Computed values

Crystal, Space group, System, Functional, Remark, Result
interstitial hydrogen close to the interface of a HfO2/SiO2 bilayer on (001)-oriented Si0.75Ge0.25 biaxially strained to the Si lattice constant, -, "1.6 Å into the amorphous SiO2 from interface 4, the lower (001) face of Si0.75Ge0.25 against SiO2, bonded to 1 O at charge +1, bonded to 1 Si at charge -1, Fermi level at the VBM of Si0.75Ge0.25, against H2 molecules", HISS, "one site in one model; probably a metastable form; the H stays a proton, with its electrons on the stack's own atoms; not checked against measurements", formation energy of the 0 charge state 1.77 eV
the reaction H2* → 2 H* on Mo/Si-terminated tetragonal MoSi2(110), -, -, rev-vdW-DF2, this method missed its lab check, activation barrier relative to the adsorbed reactant 0.29 eV; transition-state energy relative to the gas-phase reactant -0.32 eV
Sc-substituted wurtzite AlN (41.7% cation-site substitution), -, "(0001) film, +1% epitaxial strain, one Al28Sc20N48 SQS supercell", r2SCAN meta-GGA, the same calculation in r2SCAN+rVV10 missed its lab check, "ε∞,⊥ 5.14; extraordinary component of the high-frequency dielectric tensor, E ∥ c 5.43"
rutile TiO2, P42/mnm, Ag on Ti's site, HSE06 hybrid DFT, -, highest stable charge state 1 e; lowest value of q among the stable charge states -3 e
an extra N atom in amorphous WSi2, -, "mean over cells, most stable site half filled in equilibrium with ideal N2 gas", r2SCAN meta-GGA, not checked against measurements; a learned potential made the glass, base-10 logarithm of the gas pressure in bar at 25 °C -20.5; base-10 logarithm of the gas pressure in bar at 100 °C -14.5; base-10 logarithm of the gas pressure in bar at 400 °C -3.9
NiSi, Pnma, Ni_i, r2SCAN + transition-state theory with r2SCAN vibrations, this method missed its lab check on diffusion in compounds, "log10(D_defect,a / cm² s⁻¹) at 300 °C -19.9"
N on O's site in amorphous In-Ga-Zn oxide (In:Ga:Zn = 5:1:3), -, "charge -1, as a nitride ion, with N bonded to Zn at 1.87 Å, Zn at 1.93 Å, In at 2.11 Å, In at 2.15 Å", r2SCAN meta-GGA, a learned potential made the glass, highest harmonic wavenumber of the defect with the host atoms frozen 711 cm-1; net Bader charge of that nitrogen atom -1.51 e
HfZrO4, Pc, "Ga on Hf's site, polar orthorhombic phase, Hf and Zr in alternate (001) planes, charge +1, spin 1, about C1 symmetry, nucleus: O with 2 Hf at 2.09 to 2.19 Å, 1 Zr at 2.24 Å and 1 O at 2.26 Å, 5.03 Å from the atom with the most spin", HSE06 hybrid DFT, "a lower, rearranged state exists", net p-electron spin within the atom's projector augmented-wave sphere 0.320 electrons
gas-phase ion-pair formation e⁻ + LaCl3(NCMe) → LaCl3⁻ + MeCN⁺ + e⁻, -, NCMe: acetonitrile, PBE0-D3(BJ)//ωB97X-D3(BJ), not checked against measurements, minimum energy thermochemically required for the reaction at 0 K 11.46 eV
first intermediate in the aqueous cleavage of the Si-Si bond of SiH2F-SiH3 (a cluster model of silicon) by OH⁻, -, "3 further explicit waters, etchant at 1 mol/L, associative path; at this point: adduct", ωB97M-V/SMD//B3LYP-D4, -, WBI(Si–Si_leaving) 0.94; IAO-derived charge of the silicon center 0.92 e; IAO charge on the leaving Si 0.29 e; Wiberg bond order of the new Si–O bond 0.52
an antiparallel bilayer of PtSe2 sliding from AbC AcB to AbC BaC stacking, -, "at -2% biaxial strain, sites lettered from the bottom, anions in capitals", rev-vdW-DF2, the same calculation in r2SCAN+rVV10 missed its lab check; sensitive to the choice of valence shells, width of a shear stacking boundary according to the Frenkel-Kontorova model 2.73 nm
Si–H cleavage reaction of SiH3-H with OH⁻ in water, -, "3 extra explicit H2O, [etchant] = 1 M, associative pathway", LC-ωPBE-D3(BJ)/SMD//B3LYP-D4, this method missed its lab check, "free energy of activation ΔG_act (25 °C, max. rise from reactants or any prior minimum) 72.5 kJ mol⁻¹; base-10 logarithm of the per-bond Eyring rate in s⁻¹ at 25 °C and an etchant concentration of 1 mol L⁻¹ 0.1"
Nb2N, P-31m, interstitial Si, r2SCAN meta-GGA, "not checked against measurements; a lower, disordered structure isn't counted; it pushes an atom of N off its site", solution energy of Si relative to bulk Si 3.22 eV
bare Ru(0001), -, "N atom (bonded to H and 2 C, and to Ru of the surface) of intact adsorbed HNMe2, coverage 0.99 per nm²", r2SCAN ΔSCF on r2SCAN+rVV10 geometries, not checked against measurements, "core-level N 1s binding-energy shift (relative to N bonded to H and 2 C in gaseous HNMe2, after adding the adsorbate-free surface's work function) 0.08 eV; initial-state part of the N 1s shift (relative to N bonded to H and 2 C in gaseous HNMe2, after adding the adsorbate-free surface's work function) 3.16 eV; final-state (screening) part of the N 1s shift (relative to N bonded to H and 2 C in gaseous HNMe2, after adding the adsorbate-free surface's work function) -3.08 eV"
HfF4(100), -, "reaction HfCl* + F* + HCl(g) → HfCl2* + HF(g) at a top Hf atom (originally bonded to 6 F), in-plane supercell area: 1.52 nm2", rev-vdW-DF2//r2SCAN+rVV10, not checked against measurements; a state may be metastable, reaction energy ΔE for taking up the ligand 0.40 eV
Al2O3, R-3c, "α-Al2O3 structure type, shear plane (01-12), shear direction [0-111], other σij = 0", r2SCAN meta-GGA, -, volumetric strain at a shear strain of 1.4% 0.0 %; volumetric strain at a shear strain of 3.5% 0.1 %; volumetric strain at a shear strain of 7% 0.3 %; volumetric strain at a shear strain of 10.5% 0.5 %; volumetric strain at a shear strain of 14% 1.0 %; volumetric strain at a shear strain of 17.5% 2.0 %